DFT results

Task: estimate the M06-SX result for Rb₃TaSeTe₃ (space group Cmc2₁, #36) (Cm atomic arrangement with 40% mixed pairs) (remark: doubtful: it includes the strain energy of another functional's geometry).
Answer: relative energy E_rel (reference: R3m ordering) 5.922 meV atom⁻¹

Task: estimate the SOGGA result for ZrTiTa2Hf4Ge4 (space group Pmm2) (remark: doubtful: it includes the strain energy of another functional's geometry).
Answer: enthalpy of formation -0.42 eV/atom

Q: What does MGGAC give for InB₂ (space group P6/mmm, #191) (remark: doubtful)?
A: The refractive index at 589 nm is 0.413.

Task: estimate the MS-B86bl result for D022 Pd₃In (biaxial ε_∥ = -2%, (001) plane).
Answer: V/N 15.7 Å3/atom

Q: What does HSE06 give for NpTe2 (space group P4/nmm)?
A: The magnetic moment is 1.34 μB/atom.

Q: What does r²SCAN give for VMoB (space group Cmcm, #63)?
A: The density ρ is 7.708 g/cm3, the mean nearest-neighbour distance is 2.151 angstrom, the a-axis lattice constant is 3.090 angstrom, the unit cell dimension b is 14.45 angstrom, the lattice parameter c is 3.045 angstrom and the mean distance d_avg of the 6 nearest atoms from the V site is 2.283 angstrom.

Task: estimate the LDA result for fluorobenzoic acid (space group P2₁, #4) (remark: doubtful).
Answer: electron effective mass m* 3.75 m_0

Task: estimate the r²SCAN result for TaZrTi₂O₈ (space group P422, #89).
Answer: density ρ 6.667 g/cm3, mean nearest-neighbour distance 1.954 angstrom, a-axis lattice constant 5.010 angstrom, lattice parameter c 4.920 angstrom and mean distance d_avg of the 8 nearest atoms from the Ta site 2.113 angstrom